Calculated properties

When a nitrogen-on-oxygen substitution neighboring hydrogen at an interstitial site in bixbyite diindium trioxide (Ia-3, no. 206) (total magnetic moment 1 μB for q = +1 and 0 μB for q = 0, metastable configuration at q = +1) is calculated with DD-r2SCAN (remark: one charge is never the lowest (negative U); such values missed their lab check), the classical (Franck-Condon) emission energy for radiative electron capture at charge +1 is 1.13 eV and the vertical defect-to-conduction-band transition energy, initial charge 0 is 3.05 eV.